Calculated properties

When an O atom (bonded to 4 Zn; 3.52 Å from the defect) at an O vacancy holding two H (charge 0; as two H on metals; the missing O was bonded to 1 In and 3 Zn; nearest metals Zn at 1.9 Å, In at 2.0 Å, Zn at 2.1 Å, Zn at 2.9 Å and Zn at 3.1 Å) in underdense amorphous InGaZnO4 of density 4.75 g/cm³ is calculated with LAK on r2SCAN geometries (remark: such values missed their lab check; a learned potential made the glass), the quadrupole coupling C_Q of ¹⁷O is -3.02 MHz.